{"compound": "ordered Sn0.375Si0.125Ge0.5", "space_group": "P-43m, No. 215", "method": "DFT-PBEsol", "average volume per atom [Å^3/atom]": 26.5}
{"compound": "AlGaInScO6", "space_group": "Cm, No. 8", "method": "MACE-MPA-0 (machine-learned potential)", "Debye temperature from elastic constants [K]": 339.8}
{"compound": "titanium orthosilicate (TiSiO4)", "space_group": "Cmmm, No. 65", "method": "DFT (LDA)", "direction-averaged hole mass mh (harmonic mean) [mₑ]": 1.741, "Hill-averaged shear modulus GH [GPa]": 155.1, "VRH-averaged elastic modulus E [GPa]": 391.8}
{"compound": "CrSi2", "space_group": "P6422", "system": "(0001) surface, 6.4 Å film", "method": "DFT-PBE", "remark": "doubtful", "surface energy γ [J m⁻²]": 1.91}
{"compound": "IrSbTe(010) slab", "space_group": "Pca2_1, No. 29", "system": "12.8 Å film", "method": "HSE06@PBE", "calculated energy band gap [eV]": 0.91}
{"compound": "PtSnS2Se2", "space_group": "Pm, No. 6", "system": "As_Se defect (next to 2 Pt and 1 Sn), 1 in 8", "method": "PBE+D3(BJ)", "substitutional energy [eV]": 0.67}
{"compound": "ZnMg3Cd2O6", "space_group": "P1, No. 1", "method": "DFT-r2SCAN", "formation energy [eV/atom]": -2.10}
{"compound": "ordered Hf0.5Zr0.5Cl4", "space_group": "P2, No. 3", "method": "PET-MAD-S 1.6+D3(BJ) (machine-learned potential)", "average volume per atom [Å^3/atom]": 27.3}